Calculated properties

We ran TASK on a stack of ZrO2/SiO2 on Si(001) (interface 1, the upper (001) face of Si against SiO2) (remark: one small model of the interface; the same calculation in HSE06 missed its lab check) and found that its valence band discontinuity, Ev(Si) − Ev(amorphous SiO₂) is 3.74 eV and its CBO, CBM of a-SiO₂ minus CBM of Si is 3.75 eV. We ran HISS on a stack of SiO2 on Si0.5Ge0.5(001) strained to Si (interface index 1) (remark: one small model of the interface; the alloy is an ordered stand-in; the same calculation in HSE06 missed its lab check) and found that its hole barrier from Si₀.₅Ge₀.₅ into amorphous SiO₂ (VBM of Si₀.₅Ge₀.₅ minus VBM of amorphous SiO₂) is 4.53 eV and its conduction band offset (CBO) of amorphous SiO₂ relative to Si₀.₅Ge₀.₅, positive if the amorphous SiO₂ CBM is higher is 3.03 eV. We ran HISS on a stack of SiO2 on Si(001) under 1.5% biaxial tension (interface index 2) (remark: one small model of the interface; the same calculation in HSE06 missed its lab check) and found that its valence band discontinuity, Ev(Si) − Ev(amorphous SiO₂) is 4.78 eV and its CBO, CBM of a-SiO₂ minus CBM of Si is 2.62 eV. When a stack of SiO2 on the polar faces of Al0.25Ga0.75N (interface 1, the metal face, (0001), of Al0.25Ga0.75N against SiO2) is calculated with r²SCAN (remark: one small model of the interface; the same calculation in HSE06 missed its lab check), the hole barrier from Al₀.₂₅Ga₀.₇₅N into amorphous SiO₂ (VBM of Al₀.₂₅Ga₀.₇₅N minus VBM of amorphous SiO₂) is 0.74 eV and the conduction band offset (CBO) of amorphous SiO₂ relative to Al₀.₂₅Ga₀.₇₅N, positive if the amorphous SiO₂ CBM is higher is 2.73 eV. When a stack of HfO2/SiO2 on Si(001) (interface 2, the first interface of SiO2 with HfO2) is calculated with HSE06 (remark: one small model of the interface; this method missed its lab check), the valence band discontinuity, Ev of amorphous SiO₂ minus Ev of amorphous HfO₂ is -0.31 eV and the conduction band minimum of amorphous HfO₂ relative to the conduction band minimum of amorphous SiO₂ is -1.61 eV. When a stack of SiO2 on the polar faces of 4H-SiC (interface 2, the C face, (000-1), of 4H-SiC against SiO2) is calculated with r²SCAN (remark: one small model of the interface; the same calculation in HSE06 missed its lab check), the valence band offset (VBM of 4H-SiC less that of amorphous SiO2) is 1.91 eV and the conduction band offset (CBM of amorphous SiO2 less that of 4H-SiC) is 1.85 eV. When a stack of orthorhombic Hf0.5Zr0.5O2(100) on amorphous SiO2 (interface index 1) is calculated with HSE06 (remark: one small model of the interface; this method missed its lab check), the valence band offset (VBM of orthorhombic Hf0.5Zr0.5O2 less that of amorphous SiO2) is 0.56 eV and the conduction band offset (CBM of amorphous SiO2 less that of orthorhombic Hf0.5Zr0.5O2) is 1.34 eV. When a stack of h-BN on monolayer WSe2 (interface index 1) is calculated with HISS (remark: the same calculation in HSE06 missed its lab check), the valence band offset (VBM of monolayer WSe2 less that of h-BN) is 1.84 eV and the conduction band offset (CBM of h-BN less that of monolayer WSe2) is 2.59 eV. When the SnS₂ monolayer supported on a polar α-In₂Se₃-like Ga₂Se₃ monolayer (1×1 on 1×1, polar layer lattice-matched by strain and polarized toward SnS₂, contact on its tetrahedral side) is calculated with HSE06 on r²SCAN+rVV10 geometries (remark: not checked against measurements; rough, as the gap is nearly or fully closed), the valence-band offset ΔEv (SnS₂ minus polar layer) is -2.474 eV, the SnS₂ VBM with respect to the vacuum level below the polar layer is -8.802 eV, the conduction band offset of SnS₂ relative to the polar layer is -1.740 eV and the conduction-band minimum (CBM) energy of SnS₂, with the vacuum level below the polar layer set to zero is -6.324 eV. We ran r²SCAN on a stack of SiO2 on diamond(111) (interface index 1) (remark: one small model of the interface; the same calculation in HSE06 missed its lab check) and found that its valence band offset (VBM of diamond less that of amorphous SiO2) is 3.30 eV and its conduction band offset (CBM of amorphous SiO2 less that of diamond) is -1.29 eV. We ran rev-vdW-DF2 with spin-orbit coupling on the PtSe₂ monolayer supported on a polar α-In₂Se₃-like Ga₂S₃ monolayer (1×1/1×1 stack, matching strain applied to the polar layer, its 6-fold side facing PtSe₂ and its polarization P pointing away) (remark: not checked against measurements) and found that its valence-band offset ΔEv (PtSe₂ minus polar layer) is 1.437 eV and its PtSe₂ VBM with respect to the vacuum level below the polar layer is -4.408 eV. We ran TASK on a stack of pseudomorphic GaP on Si(001) (interface index 1) (remark: the same calculation in HSE06 missed its lab check) and found that its valence band offset (VBM of Si less that of GaP) is 0.87 eV. We ran TASK on a stack of GeO2 on Ge(001) (model 2) (interface index 1) (remark: one small model of the interface; the same calculation in HSE06 missed its lab check) and found that its valence band discontinuity, Ev(Ge) − Ev(amorphous GeO₂) is 2.81 eV and its CBO, CBM of a-GeO₂ minus CBM of Ge is 1.70 eV. We ran HISS on coherent In₀.₅Ga₀.₅P/GaAs(001) heterostructure with no strain relaxation in In₀.₅Ga₀.₅P (interface index 2) (remark: the alloy is an ordered stand-in; the same calculation in HSE06 missed its lab check) and found that its valence band offset (VBM of GaAs less that of In0.5Ga0.5P) is 0.39 eV. We ran HSE06 on r²SCAN+rVV10 geometries on a SnS₂ monolayer on a polar CuInP₂Se₆ monolayer (√3×√3-on-1×1 heterostructure, rotation angle θ = 30°, misfit strain in the polar layer, which is polarized away from the SnS₂ on its Cu-free side) (remark: not checked against measurements) and found that its valence-band offset ΔEv (SnS₂ minus polar layer) is -1.070 eV, its SnS₂ VBM with respect to the vacuum level below the polar layer is -6.998 eV, its conduction band offset of SnS₂ relative to the polar layer is -0.587 eV and its conduction-band minimum (CBM) energy of SnS₂, with the vacuum level below the polar layer set to zero is -4.494 eV. We ran TASK on a stack of amorphous Al2O3 on β-Ga2O3(-201) (interface index 1) (remark: one small model of the interface; the same calculation in HSE06 missed its lab check) and found that its valence band offset (VBM of β-Ga2O3 less that of amorphous Al2O3) is -0.73 eV and its conduction band offset (CBM of amorphous Al2O3 less that of β-Ga2O3) is 2.63 eV. We ran r²SCAN on a stack of Si3N4 on the polar faces of Al0.25Ga0.75N (interface 2, the N face, (000-1), of Al0.25Ga0.75N against Si3N4) (remark: one small model of the interface; the same calculation in HSE06 missed its lab check) and found that its hole barrier from Al₀.₂₅Ga₀.₇₅N into amorphous Si₃N₄ (VBM of Al₀.₂₅Ga₀.₇₅N minus VBM of amorphous Si₃N₄) is -0.58 eV and its conduction band offset (CBO) of amorphous Si₃N₄ relative to Al₀.₂₅Ga₀.₇₅N, positive if the amorphous Si₃N₄ CBM is higher is 1.23 eV. We ran r²SCAN+rVV10 on a WS₂ monolayer on a polar CuGaP₂Se₆ monolayer (2x2 on 1x1, misfit strain in the polar layer, its P away from WS₂, Cu-free side at the interface) (remark: not checked against measurements) and found that its valence-band offset ΔEv (WS₂ minus polar layer) is 0.089 eV, its WS₂ VBM with respect to the vacuum level below the polar layer is -5.537 eV, its conduction band offset of WS₂ relative to the polar layer is 0.770 eV and its conduction-band minimum (CBM) energy of WS₂, with the vacuum level below the polar layer set to zero is -3.607 eV. When coherent AlAs/GaAs(001) heterostructure with no strain relaxation in AlAs (interface index 2) is calculated with HISS (remark: the same calculation in HSE06 missed its lab check), the valence band offset (VBM of GaAs less that of AlAs) is 0.56 eV. When a heterostructure of GaSe-type monolayer GaTe on polar monolayer α-In₂Se₃ (1×1 on 1×1 cells, the polar layer strained to fit, the polar layer's dipole towards GaSe-type GaTe, which lies on its fourfold side) is calculated with HSE06 on r²SCAN+rVV10 geometries (remark: not checked against measurements), the valence band offset (GaSe-type GaTe's edge minus the polar layer's) is -0.020 eV, the valence band edge of GaSe-type GaTe relative to the vacuum below the polar layer is -7.026 eV, the conduction band offset (GaSe-type GaTe's edge minus the polar layer's) is 0.343 eV and the conduction band edge of GaSe-type GaTe relative to the vacuum below the polar layer is -5.046 eV. We ran HISS on an a-HfO₂/a-InGa₃Zn₂O₈ stack (interface index 2) (remark: one small model of the interface; the same calculation in HSE06 missed its lab check) and found that its valence band discontinuity, Ev of amorphous InGa₃Zn₂O₈ minus Ev of amorphous HfO₂ is -0.13 eV and its conduction band minimum of amorphous HfO₂ relative to the conduction band minimum of amorphous InGa₃Zn₂O₈ is 2.68 eV. When a GaS monolayer on a polar CuInP₂S₆ monolayer (√3×√3-on-1×1 heterostructure, rotation angle θ = 30°, misfit strain in the polar layer, which is polarized away from the GaS on its Cu-free side) is calculated with HSE06 on r²SCAN+rVV10 geometries (remark: not checked against measurements), the valence-band offset ΔEv (GaS minus polar layer) is 0.376 eV, the GaS VBM with respect to the vacuum level below the polar layer is -6.231 eV, the conduction band offset of GaS relative to the polar layer is 0.938 eV and the conduction-band minimum (CBM) energy of GaS, with the vacuum level below the polar layer set to zero is -3.031 eV. We ran r²SCAN on a stack of amorphous HfO2 on amorphous In2O3 (interface 1) (remark: one small model of the interface; the same calculation in HSE06 missed its lab check) and found that its valence band discontinuity, Ev of amorphous In₂O₃ minus Ev of amorphous HfO₂ is 0.30 eV and its conduction band minimum of amorphous HfO₂ relative to the conduction band minimum of amorphous In₂O₃ is 3.02 eV. When an a-Al₂O₃/a-In₃GaZn₂O₈ stack (interface index 2) is calculated with r²SCAN (remark: one small model of the interface; the same calculation in HSE06 missed its lab check), the valence band discontinuity, Ev of amorphous In₃GaZn₂O₈ minus Ev of amorphous Al₂O₃ is 0.52 eV and the conduction band minimum of amorphous Al₂O₃ relative to the conduction band minimum of amorphous In₃GaZn₂O₈ is 2.67 eV. When an a-SiO₂/a-InGaZnO₄ stack (interface index 1) is calculated with TASK (remark: one small model of the interface; the same calculation in HSE06 missed its lab check), the valence band discontinuity, Ev of amorphous InGaZnO₄ minus Ev of amorphous SiO₂ is 0.58 eV and the conduction band minimum of amorphous SiO₂ relative to the conduction band minimum of amorphous InGaZnO₄ is 5.45 eV. We ran r²SCAN on a stack of Al2O3 on In-terminated InAs(001) (interface 2, the lower cation-terminated (001) face of InAs against Al2O3) (remark: one small model of the interface; the same calculation in HSE06 missed its lab check) and found that its hole barrier from InAs into amorphous Al₂O₃ (VBM of InAs minus VBM of amorphous Al₂O₃) is 1.25 eV and its conduction band offset (CBO) of amorphous Al₂O₃ relative to InAs, positive if the amorphous Al₂O₃ CBM is higher is 3.14 eV. We ran r²SCAN+rVV10 on the ZrSe₂ monolayer supported on a polar α-In₂Se₃-like In₂S₃ monolayer (1×1/1×1 stack, matching strain applied to the polar layer, its 6-fold side facing ZrSe₂ and its polarization P pointing away) (remark: not checked against measurements) and found that its valence-band offset ΔEv (ZrSe₂ minus polar layer) is 1.272 eV, its ZrSe₂ VBM with respect to the vacuum level below the polar layer is -4.396 eV, its conduction band offset of ZrSe₂ relative to the polar layer is 0.343 eV and its conduction-band minimum (CBM) energy of ZrSe₂, with the vacuum level below the polar layer set to zero is -3.582 eV. We ran r²SCAN+rVV10 on monolayer PtSe2 on a polar monolayer of CuInP2Se6 (√3×√3 on 1×1 cells, rotated by 30°, the polar layer strained to fit, the polar layer's dipole towards PtSe2, which lies on its side with the Cu) (remark: not checked against measurements) and found that its valence-band offset ΔEv (PtSe₂ minus polar layer) is -0.103 eV, its PtSe₂ VBM with respect to the vacuum level below the polar layer is -6.072 eV, its conduction band offset of PtSe₂ relative to the polar layer is -0.086 eV and its conduction-band minimum (CBM) energy of PtSe₂, with the vacuum level below the polar layer set to zero is -4.512 eV. We ran TASK on a stack of amorphous Al2O3 on monolayer WSe2 (interface index 1) (remark: one small model of the interface; the same calculation in HSE06 missed its lab check) and found that its valence band offset (VBM of monolayer WSe2 less that of amorphous Al2O3) is 1.90 eV and its conduction band offset (CBM of amorphous Al2O3 less that of monolayer WSe2) is 2.72 eV. When the HfSe₂ monolayer supported on a polar α-In₂Se₃-like In₂S₃ monolayer (1×1 on 1×1, polar layer lattice-matched by strain and polarized toward HfSe₂, contact on its tetrahedral side) is calculated with HSE06 on r²SCAN+rVV10 geometries (remark: not checked against measurements), the valence-band offset ΔEv (HfSe₂ minus polar layer) is -0.306 eV, the HfSe₂ VBM with respect to the vacuum level below the polar layer is -7.850 eV, the conduction band offset of HfSe₂ relative to the polar layer is -1.146 eV and the conduction-band minimum (CBM) energy of HfSe₂, with the vacuum level below the polar layer set to zero is -6.572 eV. We ran HISS on a stack of HfO2 on Ga-terminated GaAs(001) (interface 2, the lower cation-terminated (001) face of GaAs against HfO2) (remark: one small model of the interface; the same calculation in HSE06 missed its lab check) and found that its hole barrier from GaAs into amorphous HfO₂ (VBM of GaAs minus VBM of amorphous HfO₂) is 2.58 eV and its conduction band offset (CBO) of amorphous HfO₂ relative to GaAs, positive if the amorphous HfO₂ CBM is higher is 2.16 eV. We ran HISS on Hf₀.₅Zr₀.₅O₂ on Si(001) with a SiO₂ interlayer (interface 1, the upper (001) face of Si against SiO2) (remark: one small model of the interface; the same calculation in HSE06 missed its lab check) and found that its valence band discontinuity, Ev(Si) − Ev(amorphous SiO₂) is 4.45 eV and its CBO, CBM of a-SiO₂ minus CBM of Si is 2.68 eV.